Simulation summary

Calculations on substitutional C on an O site with added H near the amorphous Al2O3/amorphous InGaZn4O7 interface (distance from interface 1 into the amorphous Al2O3: 0.3 Å) with HSE06 (remark: one site in one model; one charge is only metastable; this method missed its lab check) yield a Fermi level above the amorphous InGaZn4O7 VBM at which charge states +1 and 0 have equal formation energy of 3.01 eV.